1. Ag<sub>2</sub>LiNa<sub>2</sub>F<sub>5</sub> [Imm2]: DFT-PBE (remark: doubtful: the cell and its end members may not have kept one structure) mixing enthalpy with respect to Immm Na<sub>3</sub>Ag<sub>2</sub>F<sub>5</sub> and Immm Li<sub>3</sub>Ag<sub>2</sub>F<sub>5</sub> 9.320 meV/atom